Simulation summary

According to HSE06, a technetium substitutional on magnesium (TcMg) in MgO (space group Fm3̄m) (charge +2, spin 3/2, about Oh symmetry, nucleus: Mg with 6 O at 2.05 to 2.15 Å, 3.04 Å from the atom with the most spin, mean of 12 alike) (remark: the isotropic part lacks core polarization) has an isotropic hyperfine constant a(²⁵Mg) of -0.55 MHz and an anisotropic ²⁵Mg hyperfine coupling constant b (A∥ = a + 2b) of -0.17 MHz.